SevenNet-0 (machine-learned potential) run on NaBeBi (P4/nmm) finished: elastic constant C44 = 6.87 GPa, Poisson's ratio (Hill average) = 0.331, longitudinal speed of sound in a polycrystal = 2.320 km/s, transverse speed of sound in a polycrystal = 1.166 km/s, elastic Debye temperature = 134.4 K
MACE-MPA-0 (machine-learned potential) run on Ta2MoCo6Al3 (P4/mmm) finished: elastic constant C44 = 92.30 GPa, Poisson's ratio (Hill average) = 0.321, longitudinal speed of sound in a polycrystal = 5.872 km/s, transverse speed of sound in a polycrystal = 3.014 km/s, elastic Debye temperature = 430.0 K
MACE-MPA-0+D3(BJ) (machine-learned potential) run on NaMgSbCl6 (P312) finished: elastic constant C44 = 10.16 GPa, Poisson's ratio (Hill average) = 0.298, longitudinal speed of sound in a polycrystal = 3.748 km/s, transverse speed of sound in a polycrystal = 2.012 km/s, elastic Debye temperature = 226.6 K
PET-MAD-S 1.6 (machine-learned potential) run on MgHfZrAg (P4mm) finished: elastic constant C44 = 55.64 GPa, Poisson's ratio (Hill average) = 0.308, longitudinal speed of sound in a polycrystal = 3.722 km/s, transverse speed of sound in a polycrystal = 1.962 km/s, elastic Debye temperature = 237.2 K